DFT results

| Crystal | Space group | Functional | Result |
|---|---|---|---|
| Pt-Zn-Bi compound PtZnBi | F$\bar{4}$3m | r²SCAN | density ρ 12.15 g/cm³; formation energy ΔE$_{cp}$ relative to the most competing phases 133 meV atom⁻¹; E$_{coh}$ per atom 3.43 eV/atom; density of states at the Fermi level 0.32 per eV per atom |
| calcium manganese fluoride (CaMn$_{23}$F$_{48}$) | P1 | r2SCAN+U | density ρ 3.93 g/cm³; formation energy ΔE$_{cp}$ relative to the most competing phases 4 meV atom⁻¹ |
| Ag2MgGeTe4 | I-4 | r2SCAN+rVV10 | density ρ 5.43 g/cm³; formation energy ΔE$_{cp}$ relative to the most competing phases 23 meV atom⁻¹; E$_{coh}$ per atom 3.05 eV/atom |
| Y7ScNb8O32 | C2 | r2SCANh | density ρ 5.52 g/cm³; formation energy ΔE$_{cp}$ relative to the most competing phases 9 meV atom⁻¹ |